- Fe2Ni (I4/mmm, tetragonal): PBE volume 11.5 Å³/atom
- Li2PbO3 (Cmc21): MACE-MPA-0 (machine-learned potential) volume 13.0 Å³/atom
- AuAsF4 (Cmmm, orthorhombic), P = 8 GPa: MACE-MPA-0 (machine-learned potential) volume 14.9 Å³/atom
- Sc3InN4 (Cmmm): PET-OMat-S (machine-learned potential) volume 11.9 Å³/atom